Computed values

| compound | space group | functional | result |
|---|---|---|---|
| Ag2GeS2Se2Sr | #5 | r2SCAN meta-GGA | bulk modulus B_0 43 GPa |
| O5Y2Zr | #62 | r2SCAN meta-GGA | ∂E_g/∂p 5.0 meV/GPa; calculated volume deformation potential of the band gap a_V -0.93 eV; calculated logarithmic volume derivative of the minimum direct bandgap -0.93 eV; hydrostatic bulk modulus 185 GPa |